slab model of the tetragonal ZrO2 (100) surface (P42/nmc, free-standing, 8 cation layers), indexed using lattice parameters 3.6, 3.6 and 5.2 Å, applied biaxial strain of +1.5%, nothing adsorbed | r2SCAN+rVV10 (remark: not checked against measurements; it may have no barrier to the lower form; only metastable) | tensile surface stress along the 5.28 Å in-plane lattice vector (compression negative) 1.25 N/m | τ⊥ (surface stress normal to the 5.28 Å cell edge, tension positive) 6.58 N/m | absolute in-plane shear surface stress parallel to the 5.28 Å cell edge 0.11 N/m